Calculated properties

the reaction HI* → H* + I* on Ir(111) precovered with 2.5 Me-amd per nm² (1.61 nm² cell, Me-amd: N,N'-dimethylacetamidinate) was studied in harmonic transition-state theory on r2SCAN+rVV10//rev-vdW-DF2 (remark: the same calculation in rev-vdW-DF2 missed its lab check on clean surfaces' barriers; the saddle is mainly another motion than the bond's breaking), where its log10 of the forward rate constant in s⁻¹ at 200 °C equals 10.5, its log10 of the forward rate constant in s⁻¹ at 300 °C equals 11.0, its log10 of the forward rate constant in s⁻¹ at 400 °C equals 11.3 and its log10 of the reverse rate constant in s⁻¹ at 300 °C, per site at unit coverages equals -5.6.
Within harmonic transition-state theory on rev-vdW-DF2, the elementary step CH$_3$CH$_2$OH* → CH$_2$CH$_2$OH* + H* over Mo(110) in the presence of 1.7 adsorbed PhEt molecules per nm² (1.75 nm² cell, PhEt: ethylbenzene) (remark: this method missed its lab check on clean surfaces' barriers; the search may have missed a lower arrangement of the layer) is found to have a log10 of the forward rate constant in s⁻¹ at 200 °C of 5.8, a log10 of the forward rate constant in s⁻¹ at 300 °C of 6.9, a log10 of the forward rate constant in s⁻¹ at 400 °C of 7.6 and a log10 of the reverse rate constant in s⁻¹ at 300 °C, per site at unit coverages of 2.5.
Within harmonic transition-state theory on rev-vdW-DF2, the reaction N2O* → N2* + O* on Rh(111) precovered with 1.3 hfac per nm² (1.57 nm² cell, hfac: hexafluoroacetylacetonate) (remark: this method missed its lab check on clean surfaces' barriers) is found to have a log10 of the forward rate constant in s⁻¹ at 200 °C of 12.3, a log10 of the forward rate constant in s⁻¹ at 300 °C of 12.4, a log10 of the forward rate constant in s⁻¹ at 400 °C of 12.5, a log10 of the reverse rate constant in s⁻¹ at 300 °C, per site at unit coverages of -11.1 and a decadic logarithm of the reactive sticking coefficient at 300 °C in the absence of blocking by the layer of -0.1.
the reaction Ru(CH2CHCHCH2)(PhEt)* → Ru(CH2CHCHCH2)* + PhEt* on Ru(0001) precovered with 0.6 PhEt per nm² (1.59 nm² cell, PhEt: ethylbenzene) was studied in harmonic transition-state theory on optB88-vdW//rev-vdW-DF2 (remark: the same calculation in rev-vdW-DF2 missed its lab check on clean surfaces' barriers; a bond is so stretched that an adsorbate may be little more than its pieces; may be too fast, as any rise to the separated fragments isn't counted), where its log10 of the forward rate constant in s⁻¹ at 200 °C equals 13.0, its log10 of the forward rate constant in s⁻¹ at 300 °C equals 13.1 and its log10 of the forward rate constant in s⁻¹ at 400 °C equals 13.1.
the decomposition of adsorbed Ni(cyclo[CCHCHCHCH]) to an adsorbed nickel atom and adsorbed cyclo[CCHCHCHCH] on the aluminum-terminated (100) surface of NiAl was studied in harmonic transition-state theory on optB88-vdW//rev-vdW-DF2 (remark: the same calculation in rev-vdW-DF2 missed its lab check on barriers; the saddle has no imaginary mode on a rigid slab), where its log10 of the forward rate constant in s⁻¹ at 200 °C equals 8.8, its log10 of the forward rate constant in s⁻¹ at 300 °C equals 9.6, its log10 of the forward rate constant in s⁻¹ at 400 °C equals 10.2 and its log10 of the reverse rate constant in s⁻¹ at 300 °C, per site at unit coverages equals 9.5.